DFT results

crystal & space group & case & functional & remark & summed spin population Σρ(Si) [electrons] & summed spin population Σρ(Y) [electrons] \\
\hline
diamond cubic Si & Fd-3m & interstitial Y, charge 0, spin 3/2, about Td symmetry & HSE & the ground state is unsure; probably depends on the cell's size & 2.57 & 0.43 \\